Computed values

Formula, Symmetry, System, Functional, Remark, Specific surface energy [J m⁻²], observed
Bi₂SnSb₂Se₄, "P3̄m1, trigonal", (0001)-oriented surface, r2SCAN+rVV10, -, 0.19, -
CsSb, "P2₁/c, monoclinic", (100)-oriented surface, r2SCAN+rVV10, -, 0.18, -
AuAs₃, "I4̄2d, tetragonal", (103)-oriented surface, r2SCAN+rVV10, -, 0.50, -
Cs₂Se₂O₇, "C2/c, monoclinic", (100)-oriented surface, r2SCAN meta-GGA, -, 0.12, -
MoMn₄C₂, "P2₁, monoclinic", (011)-oriented surface, r2SCAN meta-GGA, -, 2.11, -
MAX-phase Zr₂GaC, -, (202̄1)-oriented surface, r2SCAN meta-GGA, -, 1.85, -
Mg2V3Mo6N12, P-31m, (0001) surface, DFT (PBEsol), -, 1.78, -
B20 MnSi, P213, (110) surface, DFT (PBEsol), -, 2.58, -
TeS₂, "P2/c, monoclinic", (001)-oriented surface, r2SCAN+D4, -, 0.12, -
CrTeI, R3m, (0001) surface, r2SCAN+rVV10, -, 0.15, -
Be₇BO₇N, "P3m1, trigonal", (101̄0)-oriented surface, r2SCAN meta-GGA, may be polar, 1.73, -
Na₃Sr₅Nb₄V₄O₂₄, "C2, monoclinic", (111̄)-oriented surface, r2SCAN meta-GGA, -, 1.19, -
Lu2VMnC3, Cm, (31-1) surface, r2SCAN meta-GGA, -, 1.53, -
MgTi₄Fe₂, "I4/mmm, tetragonal", (001)-oriented surface, r2SCAN meta-GGA, -, 1.67, -
NaMn₃AlO₈, "P2₁, monoclinic", (001)-oriented surface, r2SCAN meta-GGA, -, 0.95, -
B2O3, Cc, (31-1) surface, r2SCAN meta-GGA, -, 0.75, B2O3 (phase not stated): mean surface energy = 0.096 J/m² (solid)